Relaxed structures from a DFT study of interstitial Cl in a stack of amorphous HfO2 between TiN(001) electrodes

They can include metastable forms and reference structures, such as a clean host or a free molecule. Learned potentials proposed many of the starting structures, and made any amorphous part.

A periodic cell (ClHf53N65O106Ti65), relaxed in r2SCAN:
290
Lattice="10.79 0 0 0 10.79 0 -0.3902 -0.1193 27.2244" pbc="T T T"
N 0.336 0.305 0.036
Ti 2.41 0.707 0.023
N 4.492 1.153 0.03
Ti 6.551 1.668 0.043
N 8.639 1.984 0.039
Ti 8.176 4.059 0.044
Ti 1.628 4.919 0.033
Ti 5.713 5.712 0.002
N 7.786 6.144 0.032
N 1.16 6.932 0.011
Ti 3.255 7.332 0.025
Ti 7.33 8.131 0.042
Ti 10.704 2.307 0.061
Ti 9.861 6.543 0.065
Ti 0.77 9.03 0.08
Ti 4.877 9.877 0.052
Ti 9.088 10.771 0.09
Ti 2.827 9.442 2.036
Ti 0.336 0.328 2.133
N 2.413 0.731 2.101
Ti 4.488 1.148 2.104
N 6.557 1.574 2.112
Ti 8.636 1.984 2.12
N 10.715 2.389 2.103
Ti 2.014 2.797 2.069
N 4.07 3.227 2.06
Ti 6.133 3.632 2.068
N 8.213 4.059 2.107
Ti 10.305 4.473 2.064
N 1.586 4.874 2.086
Ti 3.637 5.302 2.062
N 5.722 5.713 2.067
Ti 7.796 6.136 2.119
N 9.875 6.542 2.121
Ti 1.165 6.941 2.118
N 3.241 7.367 2.089
Ti 5.324 7.788 2.102
N 7.384 8.209 2.096
Ti 9.458 8.609 2.065
N 0.75 9.029 2.133
N 4.895 9.864 2.103
Ti 6.961 10.304 2.052
N 9.052 10.703 2.123
N 0.338 0.319 4.232
Ti 2.413 0.723 4.228
N 4.483 1.154 4.211
Ti 6.563 1.558 4.224
N 8.633 1.98 4.217
Ti 10.707 2.401 4.206
N 2 2.814 4.181
Ti 4.07 3.237 4.184
N 6.14 3.642 4.19
Ti 8.215 4.052 4.197
N 10.296 4.475 4.192
Ti 1.593 4.888 4.179
N 3.653 5.299 4.193
Ti 5.717 5.716 4.191
N 7.807 6.131 4.215
Ti 9.882 6.549 4.228
N 1.165 6.962 4.206
Ti 3.236 7.383 4.202
N 5.319 7.79 4.181
Ti 7.404 8.219 4.211
N 9.468 8.623 4.223
Ti 0.751 9.04 4.222
N 2.826 9.453 4.207
Ti 4.9 9.86 4.206
N 6.978 10.282 4.197
Ti 9.051 10.695 4.228
Ti 0.338 0.323 6.332
N 2.403 0.752 6.324
Ti 4.468 1.175 6.332
N 6.557 1.559 6.327
Ti 8.623 1.984 6.326
N -0.083 2.403 6.287
Ti 1.996 2.81 6.292
N 4.068 3.227 6.302
Ti 6.14 3.634 6.298
N 8.218 4.048 6.315
Ti 10.305 4.495 6.301
N 1.58 4.898 6.332
Ti 3.662 5.288 6.343
N 5.733 5.715 6.281
Ti 7.812 6.122 6.327
N 9.885 6.551 6.336
Ti 1.147 6.977 6.289
N 3.244 7.382 6.296
Ti 5.345 7.793 6.258
N 7.412 8.206 6.314
N 0.755 9.046 6.341
N 4.904 9.873 6.284
Ti 6.99 10.272 6.323
Ti 9.488 8.62 6.366
Ti 2.817 9.476 6.359
N 9.055 10.698 6.362
Ti -0.073 2.465 8.296
N 6.139 3.628 8.343
Ti 5.718 5.745 8.339
Ti 3.241 7.383 8.278
N 5.334 7.79 8.33
Ti 4.951 9.798 8.319
Ti 2.356 0.78 8.39
Ti 6.554 1.528 8.379
N 1.985 2.842 8.364
Ti 4.055 3.278 8.386
Ti 8.206 3.957 8.38
N 10.296 4.484 8.372
Ti 9.968 6.503 8.414
N 1.176 6.988 8.395
Ti 7.413 8.254 8.373
Ti 0.751 9.028 8.406
N 0.328 0.366 8.513
N 4.457 1.19 8.531
N 8.621 1.967 8.509
Ti 1.554 4.918 8.45
N 3.652 5.345 8.513
N 7.816 6.106 8.468
N 6.994 10.261 8.458
Ti 9.053 10.741 8.459
N 9.512 8.621 8.552
N 2.84 9.421 8.553
O 4.932 9.831 10.263
O 5.731 5.768 10.386
O 2.348 0.649 10.474
O 4.06 3.336 10.467
O 8.105 3.981 10.485
O 7.618 8.164 10.466
O 0.794 9.24 10.539
O 6.46 1.236 10.614
O 1.691 5.238 10.585
Hf 7.692 5.952 10.611
O 9.802 6.477 10.57
Cl -0.034 2.832 10.708
Hf 3.765 5.333 10.715
O 9.09 10.705 10.659
Hf 4.361 1.391 10.837
Hf 2.979 9.351 10.852
O 3.443 7.41 11.124
Hf 9.714 8.473 11.149
Hf 0.327 0.448 11.266
Hf 6.649 9.803 11.342
Hf 8.114 2.172 11.394
Hf 0.57 5.546 12.231
O 4.033 10.627 12.171
O 5.676 8.439 12.554
O 8.314 8.979 12.645
O 7.627 6.129 12.676
O 10.515 7.385 12.749
O 9.558 1.522 12.786
O 4.145 2.087 12.807
O 7.137 3.049 12.839
O 4.222 5.466 12.794
O -0.154 9.882 12.777
O 1.303 1.25 12.862
O 2.424 9.051 12.928
O 6.986 0.278 12.979
O 1.908 4.043 13.129
O 9.996 4.347 13.122
Hf 3.894 7.461 13.315
O 1.841 6.537 13.608
Hf 2.941 0.467 13.74
Hf 7.164 7.765 13.841
Hf 8.949 10.63 13.814
Hf 3.942 3.744 13.875
Hf 7.767 4.526 13.917
Hf 0.5 2.846 14.003
Hf 0.812 8.454 14.144
O 5.424 7.225 14.72
O 4.468 10.269 14.84
Hf 6.142 0.713 14.879
O 2.494 2.25 14.868
O 6.064 4.714 14.963
O 7.407 9.395 15.045
O 8.089 1.192 15.166
O 1.79 10.152 15.184
O 5.034 2.311 15.267
O 2.88 7.841 15.255
O 9.975 9.581 15.307
O 8.064 6.481 15.352
O -0.05 1.576 15.548
O 8.804 3.89 15.493
O 0.53 4.549 15.532
O 3.409 4.568 15.682
Hf 1.954 5.953 15.676
O 0.197 7.101 15.838
Hf 6.105 6.173 16.39
Hf 9.701 5.476 16.473
Hf 3.674 9.364 16.468
Hf 0.436 10.647 16.638
Hf 9.031 2.277 16.692
Hf 3.5 2.575 16.671
O 6.292 -0.016 16.802
Hf 8.037 9.591 16.989
O 3.194 0.639 17.105
O 4.74 7.708 17.157
O 9.334 0.401 17.416
O 7.362 2.399 17.728
O 7.614 5.268 17.709
O 2.032 6.352 17.748
O 10.163 3.63 17.762
O 4.988 5.153 17.834
O 1.937 9.268 17.752
O 7.218 7.87 17.877
O 10.091 9.082 17.999
O 4.924 2.461 18.088
O 2.341 3.547 18.062
O 0.964 1.058 18.198
O 10.014 6.388 18.327
O 4.477 9.876 18.473
Hf 0.745 7.744 18.582
Hf 5.968 0.799 18.737
Hf 6.367 3.828 18.71
O 7.595 10.402 18.913
Hf 3.252 5.211 18.968
Hf 2.655 0.087 19.086
Hf 5.347 8.086 19.072
Hf 0.654 2.863 19.174
Hf 8.271 6.513 19.426
Hf 9.536 10.392 19.608
O 9.712 1.603 19.834
O 3.765 7.029 19.953
O 6.806 2.108 20.132
O 6.343 6.634 20.118
O 0.706 9.996 20.135
O 4.417 0.991 20.229
O 4.669 4.203 20.247
O 7.585 4.542 20.249
O 8.656 8.463 20.203
O 2.041 4.364 20.438
O 1.117 7.095 20.444
O 1.939 1.617 20.457
O 10.319 3.82 20.589
O 5.942 9.349 20.61
O 3.055 9.625 20.778
Hf 8.51 2.818 20.904
O 9.328 6.237 21.215
Hf 3.431 2.828 21.496
Hf 0.426 5.365 21.521
Hf 5.731 5.356 21.685
Hf 2.775 7.621 21.785
Hf 7.655 9.059 21.837
Hf 4.707 10.43 21.834
O 9.072 10.606 21.809
Hf 1.499 -0.036 21.858
O 3.284 0.941 22.585
O 4.973 3.485 22.702
O 4.157 6.157 22.672
O 6.644 7.233 22.657
O 8.4 2.359 22.806
O 4.262 8.655 22.795
O 1.707 6.22 22.852
O 1.7 9.095 22.932
O 2.221 3.533 22.958
O 7.082 4.764 23.004
O 6.444 10.375 22.954
O 0.537 1.207 23.055
O 10.061 4.799 23.121
Hf 8.527 6.193 23.078
O 8.986 8.199 23.103
Hf 9.434 0.98 23.596
Hf 2.96 5.226 24.311
Hf 5.18 7.549 24.307
Hf 5.942 3.586 24.594
Hf 1.728 2.377 24.658
O 5.137 5.55 24.983
O 3.09 7.252 24.989
Hf 2.339 9.27 24.959
O 8.574 10.513 24.962
O 6.127 1.61 25.059
O 10.357 2.298 25.055
O 3.622 3.298 25.089
Hf 9.85 4.31 25.098
O 1.197 4.552 25.144
O 9.266 6.389 25.056
O 6.953 8.278 25.113
Hf 9.223 8.47 25.109
O 4.554 9.545 25.119
Hf 6.407 10.443 25.057
O 2.135 0.496 25.155
O 7.866 3.899 25.229
O 0.35 8.933 25.205
N 5.74 3.558 27.044
N 1.617 2.635 27.051
N 3.252 5.18 27.148
N 2.444 9.295 27.121
Ti 3.688 3.089 27.183
N 9.912 4.334 27.197
N 4.932 7.654 27.169
N 9.05 8.518 27.207
N 6.577 10.207 27.166

A periodic cell (ClHf53N65O106Ti65), relaxed in r2SCAN:
290
Lattice="10.79 0 0 0 10.79 0 -0.3902 -0.1193 27.2244" pbc="T T T"
N 0.311 0.31 0.042
Ti 2.391 0.714 0.027
N 4.466 1.159 0.037
Ti 6.523 1.672 0.048
N 8.615 1.986 0.048
Ti 8.15 4.067 0.044
Ti 1.605 4.923 0.034
Ti 5.688 5.718 0.005
N 7.76 6.148 0.034
N 1.137 6.937 0.011
Ti 3.231 7.34 0.028
Ti 7.308 8.139 0.046
Ti 10.684 2.308 0.07
Ti 9.838 6.548 0.063
Ti 0.743 9.037 0.082
Ti 4.858 9.881 0.056
Ti 9.062 10.771 0.089
Ti 2.804 9.454 2.04
Ti 0.309 0.333 2.142
N 2.384 0.74 2.112
Ti 4.457 1.155 2.11
N 6.526 1.582 2.111
Ti 8.605 1.992 2.132
N 10.687 2.397 2.104
Ti 1.987 2.805 2.077
N 4.039 3.235 2.07
Ti 6.101 3.642 2.071
N 8.184 4.066 2.106
Ti 10.277 4.484 2.069
N 1.557 4.881 2.093
Ti 3.608 5.31 2.07
N 5.693 5.722 2.072
Ti 7.768 6.144 2.123
N 9.847 6.549 2.122
Ti 1.137 6.948 2.12
N 3.213 7.375 2.092
Ti 5.296 7.797 2.109
N 7.354 8.217 2.101
Ti 9.427 8.613 2.063
N 0.724 9.037 2.13
N 4.866 9.873 2.118
Ti 6.927 10.309 2.053
N 9.021 10.709 2.122
N 0.302 0.331 4.237
Ti 2.381 0.737 4.239
N 4.446 1.165 4.226
Ti 6.521 1.566 4.218
N 8.599 1.989 4.215
Ti 10.676 2.405 4.192
N 1.96 2.821 4.203
Ti 4.03 3.245 4.199
N 6.105 3.653 4.188
Ti 8.185 4.065 4.201
N 10.264 4.479 4.203
Ti 1.557 4.892 4.192
N 3.618 5.31 4.199
Ti 5.682 5.728 4.198
N 7.774 6.143 4.214
Ti 9.851 6.559 4.233
N 1.133 6.971 4.205
Ti 3.204 7.397 4.207
N 5.285 7.804 4.195
Ti 7.365 8.231 4.213
N 9.433 8.632 4.22
Ti 0.72 9.055 4.213
N 2.795 9.465 4.217
Ti 4.863 9.873 4.222
N 6.939 10.292 4.21
Ti 9.014 10.699 4.235
Ti 0.298 0.347 6.334
N 2.36 0.769 6.345
N 6.515 1.573 6.316
Ti 8.581 1.996 6.298
N 10.661 2.41 6.348
Ti 1.94 2.822 6.328
N 4.024 3.242 6.31
Ti 6.104 3.646 6.292
N 8.183 4.06 6.308
Ti 10.273 4.486 6.317
N 1.544 4.905 6.349
Ti 3.627 5.297 6.341
N 5.696 5.733 6.281
Ti 7.78 6.135 6.317
N 9.852 6.555 6.328
Ti 1.112 6.985 6.284
N 3.208 7.396 6.297
Ti 5.304 7.82 6.28
N 7.37 8.22 6.32
N 0.714 9.061 6.327
N 4.863 9.89 6.333
Ti 4.427 1.191 6.357
Ti 9.447 8.626 6.359
Ti 2.785 9.489 6.392
Ti 6.934 10.284 6.353
N 9.01 10.706 6.358
N 6.107 3.65 8.339
Ti 5.692 5.763 8.331
Ti 3.214 7.372 8.275
Ti 2.306 0.819 8.405
Ti 6.516 1.557 8.368
N 8.52 1.975 8.392
N 1.922 2.853 8.436
Ti 4.034 3.325 8.378
Ti 8.171 3.99 8.364
N 10.268 4.478 8.421
Ti 9.934 6.53 8.388
N 1.136 7.009 8.363
N 5.29 7.821 8.376
Ti 7.362 8.251 8.382
Ti 0.7 9.04 8.386
Ti 4.912 9.834 8.382
Ti 8.99 10.715 8.44
N 0.295 0.343 8.458
N 4.412 1.211 8.537
Ti 10.626 2.443 8.477
Ti 1.511 4.92 8.46
N 3.626 5.364 8.512
N 7.789 6.122 8.453
N 9.47 8.627 8.531
N 2.808 9.45 8.531
N 6.928 10.266 8.52
O 10.098 2.093 10.333
O 8.161 4.037 10.432
O 5.721 5.79 10.371
O 4.136 3.404 10.496
O 1.735 5.569 10.542
O 7.594 8.14 10.454
O 0.739 9.286 10.495
O 6.48 1.313 10.553
Hf 7.666 5.982 10.601
O 9.817 6.507 10.568
O 4.775 10.098 10.622
O 2.424 0.624 10.652
Hf 4.401 1.475 10.75
Hf 2.821 9.302 10.678
O 8.877 10.584 10.652
Hf 3.771 5.391 10.767
O 3.542 7.477 11.101
Hf 9.679 8.579 11.13
Hf 8.229 2.178 11.249
Hf 0.332 0.696 11.348
Hf 6.762 9.892 11.269
Cl 1.314 3.181 11.55
Hf 0.404 5.715 12.047
O 5.733 8.516 12.556
O 8.296 9.029 12.632
O 9.591 1.532 12.725
O 7.663 6.147 12.65
O -0.154 9.895 12.71
O 4.213 1.745 12.806
O 7.231 3.094 12.761
O 4.301 5.492 12.808
O 10.381 7.457 12.761
O 2.705 9.336 12.823
O 6.986 0.3 12.951
O 1.262 1.092 13.133
O 10.054 4.46 13.206
Hf 3.999 7.566 13.237
O 1.819 6.709 13.319
O 2.199 4.318 13.78
Hf 7.917 4.512 13.836
Hf 7.213 7.774 13.829
Hf 8.992 10.656 13.785
Hf 2.954 0.461 13.857
Hf 4.264 3.756 14
Hf 0.681 2.922 14.075
Hf 0.828 8.454 14.105
O 5.485 7.212 14.69
O 6.095 4.662 14.847
O 4.519 10.183 14.809
Hf 6.202 0.636 14.865
O 2.584 2.179 14.949
O 7.455 9.409 15.038
O 8.125 1.2 15.137
O 2.923 7.763 15.132
O 1.852 10.058 15.234
O 5.126 2.254 15.277
Hf 2.016 5.761 15.307
O 8.072 6.474 15.348
O 10.034 9.567 15.254
O -0.007 1.586 15.549
O 8.794 3.893 15.521
O 0.273 7.014 15.621
O 0.546 4.446 15.664
O 3.659 4.557 15.784
Hf 6.114 6.106 16.334
Hf 9.741 5.471 16.443
Hf 3.693 9.269 16.449
Hf 0.456 10.628 16.633
Hf 9.065 2.268 16.681
Hf 3.567 2.533 16.726
O 6.345 -0.05 16.808
Hf 8.066 9.56 16.997
O 3.289 0.584 17.11
O 4.777 7.645 17.12
O 9.361 0.369 17.388
O 2.056 6.278 17.636
O 7.408 2.364 17.746
O 7.645 5.251 17.696
O 10.167 3.591 17.807
O 1.993 9.222 17.755
O 5.071 5.163 17.892
O 7.256 7.851 17.891
O 10.174 9.057 17.972
O 4.987 2.449 18.109
O 2.383 3.489 18.064
O 1.022 1.021 18.182
O 10.04 6.387 18.267
Hf 0.837 7.652 18.514
O 4.522 9.8 18.458
Hf 6.02 0.766 18.734
Hf 6.425 3.809 18.732
Hf 3.267 5.208 18.893
O 7.645 10.376 18.92
Hf 5.391 8.032 19.047
Hf 2.705 0.041 19.077
Hf 0.682 2.826 19.171
Hf 8.311 6.487 19.408
Hf 9.597 10.342 19.6
O 9.758 1.554 19.826
O 3.799 6.999 19.933
O 6.404 6.607 20.138
O 4.45 0.941 20.193
O 6.84 2.067 20.15
O 7.661 4.503 20.244
O 8.702 8.44 20.201
O 0.752 10.014 20.155
O 4.696 4.183 20.255
O 1.989 1.603 20.449
O 2.078 4.36 20.41
O 1.163 7.054 20.395
O 10.376 3.755 20.631
O 5.968 9.308 20.599
O 3.086 9.597 20.776
Hf 8.554 2.765 20.902
O 9.382 6.213 21.194
Hf 3.442 2.844 21.478
Hf 0.465 5.331 21.517
Hf 5.732 5.347 21.686
Hf 2.796 7.617 21.762
Hf 7.674 9.046 21.818
Hf 4.736 10.414 21.813
O 9.089 10.593 21.813
Hf 1.541 -0.02 21.86
O 3.327 0.94 22.571
O 4.971 3.486 22.715
O 4.162 6.153 22.671
O 6.656 7.23 22.668
O 8.424 2.346 22.816
O 1.713 6.233 22.846
O 4.282 8.643 22.785
O 2.217 3.546 22.942
O 1.724 9.097 22.93
O 6.462 10.362 22.949
O 7.089 4.761 23.006
Hf 8.548 6.181 23.048
O 0.553 1.214 23.052
O 10.079 4.791 23.126
O 8.998 8.185 23.097
Hf 9.448 0.954 23.591
Hf 2.949 5.235 24.308
Hf 5.181 7.547 24.297
Hf 1.716 2.384 24.648
Hf 5.928 3.588 24.593
O 5.122 5.55 24.988
O 9.244 6.379 25.049
O 3.08 7.256 24.992
Hf 2.325 9.272 24.954
Hf 6.392 10.447 25.048
O 8.562 10.512 24.969
O 6.103 1.611 25.067
O 10.353 2.292 25.062
O 3.602 3.303 25.094
Hf 9.832 4.3 25.092
O 1.185 4.551 25.146
O 6.941 8.284 25.12
Hf 9.203 8.46 25.104
O 4.54 9.548 25.117
O 2.122 0.503 25.158
O 7.85 3.889 25.238
O 0.331 8.941 25.204
N 1.595 2.642 27.065
N 5.716 3.562 27.052
N 2.42 9.301 27.124
Ti 3.662 3.096 27.187
N 9.89 4.338 27.197
N 3.228 5.187 27.157
N 4.908 7.661 27.181
N 9.028 8.523 27.206
N 6.553 10.215 27.165

A periodic cell (ClHf53N65O106Ti65), relaxed in r2SCAN:
290
Lattice="10.79 0 0 0 10.79 0 -0.3902 -0.1193 27.2244" pbc="T T T"
N 0.342 0.311 0.034
Ti 2.421 0.71 0.019
N 4.497 1.16 0.026
Ti 6.557 1.678 0.041
N 8.645 1.99 0.037
Ti 8.181 4.071 0.037
Ti 1.634 4.93 0.028
Ti 5.718 5.718 -0.003
N 7.792 6.152 0.028
N 1.167 6.941 0.007
Ti 3.259 7.346 0.021
Ti 7.339 8.138 0.038
Ti 10.711 2.308 0.061
Ti 9.87 6.556 0.06
Ti 0.773 9.04 0.078
Ti 4.886 9.887 0.053
Ti 9.092 10.771 0.083
Ti 2.837 9.452 2.031
Ti 6.962 10.311 2.049
Ti 0.343 0.334 2.133
N 2.419 0.739 2.1
Ti 4.495 1.154 2.1
N 6.562 1.582 2.106
Ti 8.641 1.991 2.119
N 10.721 2.398 2.091
Ti 2.02 2.807 2.065
N 4.075 3.237 2.052
Ti 6.138 3.641 2.058
N 8.219 4.067 2.098
Ti 10.311 4.485 2.061
N 1.593 4.884 2.077
Ti 3.643 5.316 2.058
N 5.728 5.723 2.062
Ti 7.803 6.144 2.117
N 9.883 6.551 2.116
Ti 1.173 6.949 2.115
N 3.248 7.378 2.088
Ti 5.329 7.8 2.101
N 7.39 8.218 2.092
Ti 9.463 8.617 2.057
N 0.759 9.038 2.13
N 4.9 9.873 2.109
N 9.058 10.71 2.117
N 0.341 0.332 4.226
Ti 2.418 0.732 4.222
N 4.489 1.163 4.213
Ti 6.567 1.564 4.215
N 8.639 1.987 4.207
Ti 10.708 2.404 4.175
N 2.001 2.826 4.168
Ti 4.08 3.248 4.172
N 6.147 3.652 4.174
Ti 8.223 4.064 4.192
N 10.303 4.481 4.193
Ti 1.598 4.902 4.167
N 3.66 5.312 4.185
Ti 5.721 5.729 4.187
N 7.817 6.142 4.204
Ti 9.894 6.561 4.224
N 1.173 6.973 4.206
Ti 3.241 7.397 4.204
N 5.325 7.803 4.183
Ti 7.409 8.228 4.207
N 9.475 8.631 4.215
Ti 0.763 9.054 4.217
N 2.834 9.464 4.215
Ti 4.899 9.87 4.212
N 6.98 10.289 4.198
Ti 9.058 10.696 4.228
Ti 0.332 0.346 6.324
N 2.405 0.771 6.31
Ti 4.48 1.183 6.344
N 6.564 1.566 6.308
Ti 8.63 1.994 6.298
N -0.091 2.41 6.335
Ti 1.979 2.838 6.269
N 4.081 3.239 6.286
Ti 6.158 3.643 6.272
N 8.23 4.058 6.296
Ti 10.315 4.487 6.307
N 1.587 4.914 6.318
Ti 3.672 5.292 6.327
N 5.744 5.729 6.269
Ti 7.829 6.131 6.303
N 9.9 6.552 6.33
Ti 1.154 6.985 6.29
N 3.25 7.397 6.297
Ti 5.349 7.816 6.263
N 7.418 8.213 6.305
N 0.762 9.063 6.339
N 4.905 9.886 6.32
Ti 6.981 10.277 6.331
N 9.055 10.7 6.349
Ti 9.499 8.617 6.357
Ti 2.829 9.5 6.402
N 1.989 2.914 8.236
Ti 2.345 0.877 8.336
N 6.162 3.638 8.316
Ti 5.734 5.765 8.321
Ti 3.251 7.367 8.269
Ti 6.573 1.537 8.358
N 8.585 1.959 8.423
Ti 4.146 3.302 8.358
Ti 8.208 3.99 8.351
N 10.311 4.47 8.412
N 7.832 6.114 8.439
Ti 9.992 6.522 8.412
N 1.193 6.996 8.408
N 5.339 7.809 8.351
Ti 7.423 8.236 8.358
Ti 0.756 9.067 8.395
Ti 4.96 9.805 8.38
Ti 9.052 10.703 8.423
N 0.331 0.37 8.462
Ti 10.614 2.44 8.487
Ti 1.565 4.887 8.458
N 3.673 5.344 8.504
N 9.527 8.621 8.522
N 6.99 10.248 8.481
N 4.455 1.204 8.565
N 2.844 9.459 8.598
O 8.127 4.034 10.416
O 5.761 5.812 10.359
O 7.66 8.113 10.431
O 4.943 9.925 10.431
O 10.151 2.232 10.498
O 4.346 3.346 10.499
O 9.831 6.48 10.529
O 6.564 1.247 10.562
Cl 2.017 1.955 10.598
O 1.739 5.115 10.563
Hf 7.725 5.973 10.606
O 0.796 9.365 10.562
Hf 3.845 5.278 10.717
O 8.969 10.521 10.666
Hf 4.508 1.381 10.849
Hf 2.896 9.182 10.775
O 3.435 7.315 11.132
Hf 9.771 8.454 11.162
Hf 6.81 9.815 11.239
Hf 8.21 2.236 11.289
Hf 0.085 0.596 11.4
O 3.22 0.057 11.785
Hf 0.671 5.472 12.218
O 5.657 8.403 12.528
O 8.319 8.897 12.632
O 7.66 6.089 12.663
O -0.174 7.323 12.704
O 9.426 1.402 12.772
O 7.19 3.05 12.816
O 4.277 5.379 12.789
O 4.384 1.841 12.945
O 10.599 9.814 12.865
O 6.9 0.179 12.954
O 1.114 1.275 13.034
O 10.104 4.243 13.007
O 2.495 8.927 12.961
O 1.984 3.962 13.122
Hf 3.926 7.398 13.325
Hf 2.815 0.416 13.71
O 1.901 6.458 13.65
Hf 7.117 7.727 13.791
Hf 8.873 10.537 13.843
Hf 3.972 3.647 13.867
Hf 7.766 4.501 13.923
Hf 0.512 2.908 14.13
Hf 0.853 8.383 14.142
O 5.421 7.16 14.731
O 4.404 10.27 14.737
Hf 6.045 0.741 14.778
O 2.53 2.199 14.872
O 6.134 4.693 15.012
O 7.343 9.323 15.014
O 8.016 1.1 15.201
O 1.72 10.124 15.166
O 5.06 2.368 15.348
O 8.113 6.453 15.344
O 2.909 7.837 15.296
O 8.935 3.845 15.405
O 9.846 9.585 15.418
O -0.078 1.562 15.597
O 3.447 4.541 15.634
O 0.596 4.553 15.574
Hf 2.029 5.963 15.733
O 0.23 7.087 15.805
Hf 6.171 6.188 16.412
Hf 9.72 5.479 16.463
Hf 3.752 9.38 16.47
Hf 8.995 2.255 16.669
Hf 3.504 2.579 16.689
Hf 0.405 10.619 16.653
O 6.168 10.714 16.734
Hf 8.017 9.612 16.923
O 3.283 0.625 17.11
O 4.798 7.731 17.155
O 9.326 0.414 17.477
O 7.294 2.375 17.66
O 7.674 5.236 17.698
O 1.969 9.273 17.738
O 10.13 3.596 17.761
O 5.026 5.186 17.849
O 2.076 6.387 17.782
O 7.265 7.84 17.839
O 2.327 3.602 18.039
O 10.109 9.081 18.008
O 4.882 2.508 18.144
O 1.022 1.071 18.157
O 10.063 6.392 18.315
O 4.482 9.847 18.514
Hf 0.776 7.776 18.613
Hf 5.936 0.801 18.673
Hf 6.388 3.823 18.712
O 7.539 10.373 18.862
Hf 3.287 5.219 18.989
Hf 2.669 0.076 19.075
Hf 0.662 2.856 19.147
Hf 5.401 8.081 19.076
Hf 8.315 6.498 19.418
Hf 9.5 10.373 19.586
O 9.75 1.577 19.846
O 3.811 7.032 19.976
O 6.841 2.096 20.083
O 6.391 6.619 20.115
O 0.691 9.978 20.108
O 4.439 0.981 20.226
O 7.631 4.528 20.234
O 8.643 8.465 20.203
O 4.699 4.211 20.258
O 1.95 1.612 20.441
O 2.081 4.359 20.45
O 1.147 7.086 20.46
O 10.35 3.808 20.585
O 5.943 9.314 20.645
O 3.046 9.629 20.785
Hf 8.534 2.799 20.888
O 9.365 6.237 21.207
Hf 3.436 2.829 21.497
Hf 0.456 5.347 21.529
Hf 5.737 5.372 21.689
Hf 1.484 -0.037 21.834
Hf 2.786 7.627 21.793
Hf 4.707 10.436 21.831
O 9.064 10.609 21.81
Hf 7.652 9.058 21.851
O 3.279 0.947 22.578
O 4.973 3.494 22.707
O 4.169 6.168 22.686
O 6.651 7.239 22.667
O 8.404 2.364 22.797
O 4.251 8.671 22.82
O 1.719 6.223 22.865
O 1.69 9.103 22.927
O 0.54 1.209 23.048
O 2.22 3.539 22.956
O 7.091 4.771 23
O 6.443 10.384 22.958
O 10.073 4.793 23.119
Hf 8.545 6.191 23.066
O 9.001 8.195 23.098
Hf 9.435 0.984 23.587
Hf 2.967 5.231 24.319
Hf 5.185 7.555 24.316
Hf 5.948 3.592 24.59
Hf 1.73 2.379 24.651
Hf 2.347 9.278 24.944
O 5.146 5.556 24.988
O 9.273 6.391 25.049
O 3.096 7.259 24.996
O 8.581 10.518 24.959
O 6.134 1.618 25.059
O 10.363 2.302 25.054
O 3.626 3.301 25.088
Hf 9.857 4.313 25.096
O 1.202 4.556 25.145
O 6.961 8.289 25.113
Hf 9.232 8.473 25.103
O 4.561 9.555 25.13
Hf 6.412 10.452 25.057
O 2.142 0.502 25.153
O 7.873 3.903 25.226
O 0.359 8.939 25.205
N 1.622 2.64 27.047
N 5.745 3.566 27.039
N 3.257 5.189 27.143
N 2.45 9.302 27.113
Ti 3.694 3.093 27.178
N 9.918 4.342 27.194
N 4.94 7.662 27.168
N 9.056 8.527 27.202
N 6.584 10.216 27.167
